Sc5GeS5 (C2/m), (010)-oriented surface, slab thickness = 7.8 Å; HSE (remark: doubtful: it includes the strain energy of another functional's geometry); surface energy 0.60 J/m2
Y3Si (Pnma), (010)-oriented surface, slab thickness = 9.0 Å; HSE12s (remark: doubtful: it includes the strain energy of another functional's geometry); surface energy 1.14 J/m2
Zr2GaC (R3m), (11-20) surface, 8.2 Å film; GGA-PBEsol; surface energy 2.03 J/m2
Fe4PdNi5 (Pmmm), (110)-oriented surface, slab thickness = 6.1 Å; GGA-PBEsol; surface energy 2.28 J/m2